Calculated properties

BaHf12P15 [P-62m], interstitial He by r²SCAN (remark: in a cell of 28 atoms) -> He–host binding energy for a single guest atom -0.09 eV, lattice volume expansion due to a single helium interstitial 2.3 Å³